DFT results

Crystal & Symmetry & Functional & ρλ product along the least favorable axis [×10⁻¹⁶ Ω m²] \\
\hline
Cu2 Ga1 Sr2 & C2/c & r²SCAN & 36.3 \\